Simulation summary

## Y2CS in P6_3/mmc
PBEsol0 results
calculated widest gap near the Fermi level: 1.220 eV
calculated gap between filled and empty levels: 1.220 eV

## SrCaNI in R3m, neutral vacancy on the strontium sublattice (V_{Sr}), 28-atom simulation cell
DFT-r2SCAN results
net spin moment of the cell: 2 μB
largest spin moment on one atom: 0.581 μB

## CaH2CdO2Cl2 in P3m1, neutral calcium-on-cadmium antisite defect (Ca_{Cd}), 32-atom simulation cell
DFT-PBEsol results
calculated widest gap near the Fermi level: 3.613 eV
calculated gap between filled and empty levels: 3.613 eV

## TaSiTe in P4/nmm, neutral Si-on-Ta antisite, 24-atom cell
r²SCAN+rVV10 results
mean outward shift of the defect site's first shell of neighbours: 0.043 Å
largest shift of a host atom: 0.079 Å

## D03-ordered triiron aluminide, lead-on-aluminum substitution (Pb_{Al}), doped with 25% lead
DFT-r2SCAN results
density of states within about 0.4 eV of the Fermi level: 0.721 states/eV per atom
spin polarisation near the Fermi level: -53.06 %
net spin moment of the cell: 30.42 μB
largest spin moment on one atom: 2.754 μB

## YAu, (100) film, about 11 Å thick
DFT-PBEsol results
work function: 3.4 eV

## ordered Sn0.375Ge0.375Si0.25 in Pmm2, carbon-on-silicon substitution (C_{Si}) (next to 2 Ge and 2 Sn), substitution level 1/8
MACE-MPA-0+D3(BJ) (machine-learned potential) results
substitution energy: 1.9 eV

## Hf5W in Cmmm
DFT-HSE06 results
volume: 21 Å³ per atom

## VTaO4 in I-4m2, Cd substituting for V, 1 in 5
DFT-HSE06 results
density of states within about 0.4 eV of the Fermi level: 0.086 states/eV per atom
spin polarisation near the Fermi level: 100 %
net spin moment of the cell: 7 μB
largest spin moment on one atom: 1.456 μB

## Ga6P2As3Sb in Pmm2, neutral vacancy on the arsenic sublattice (V_{As}) (site 2 of 2), 24-atom supercell, referenced to the pure elements
DFT-PBEsol results
defect formation energy: 2.8 eV

## Ba3Al2Ge4 in C2/m
DFT-PBEsol results
calculated band gap: 0.0 eV

## Ba2Ir2Al7In in P2/m
DFT-r2SCAN results
energy of formation: -0.5 eV per atom

## ordered Cd0.8Hg0.2Se0.2Te0.8 in Imm2, (100) facet, 9.1 Å thick layer
r²SCAN+SOC results
remark: doubtful: it includes the strain energy of another functional's geometry
surface energy: 0.2 J/m²

## barium nickel trioxide in P6_3mc, tantalum-on-nickel substitution (Ta_{Ni}), substitution level 1/6
DFT-HSE06 results
remark: doubtful
calculated widest gap near the Fermi level: 1.573 eV

## TiMo3Se2Te6 in P3m1, antimony-on-molybdenum substitution (Sb_{Mo}) (site 2 of 3), doped with 16.7% antimony
rev-vdW-DF2 results
density of states within about 0.4 eV of the Fermi level: 0.371 states/eV per atom

## PdNi2Al3 in P4/mmm, (110) facet, 6.2 Å thick layer
DFT-r2SCAN results
surface energy: 1.6 J/m²

## Y6Ru5Ag, slab cut parallel to the (001) plane, parent-cubic {110} orientation, thickness of about 7 Å, with replacement of the outermost ruthenium by iron
DFT-HSE06 results
calculated band gap: 0.0 eV

## CoNi2 in I4/mmm, Cu substituting for Co, 1 in 9
DFT-PBEsol results
density of states within about 0.4 eV of the Fermi level: 1.202 states/eV per atom
spin polarisation near the Fermi level: -64.26 %
net spin moment of the cell: 23.79 μB
largest spin moment on one atom: 1.677 μB

## Ti4MoC4N in R-3m, ruthenium-on-molybdenum substitution (Ru_{Mo}), substitution level 1/4
SG4 results
density of states within about 0.4 eV of the Fermi level: 0.310 states/eV per atom

## O1-nickel(IV) oxide
rev-vdW-DF2 results
calculated widest gap near the Fermi level: 0.727 eV
calculated gap between filled and empty levels: 0.727 eV

## FeBiO4 in Cmmm
PBEsol+U results
calculated band gap: 0.0 eV

## CuBiSF2 in Cmcm, (100) facet, 3.8 Å thick layer
DFT-r2SCAN results
calculated smallest direct gap: 2.607 eV

## TiZnBi in I4/mmm
DFT (LDA) results
remark: doubtful: it includes the strain energy of another functional's geometry
energy of formation: -0.2 eV per atom

## TaMoIr2Co4 in Amm2, Cr substituting for Mo, 1 in 4
DFT-r2SCAN results
remark: doubtful
lattice constant a: 4.217 Å
lattice constant b: 5.334 Å
lattice constant c: 9.115 Å
mean distance from the doped site to its 12 nearest neighbours: 2.624 Å
change in volume per atom: -0.339 %